## C6H4BCl3N2Te (C2/m)
r2SCAN+D3(BJ) results
formation enthalpy: -0.26 eV/atom

## In$_{3}$Y$_{9}$O$_{2}$ (P-3m1)
optB88-vdW results
electronic DOS in a window of about ±0.4 eV centered on the Fermi energy: 0.800 states/eV per atom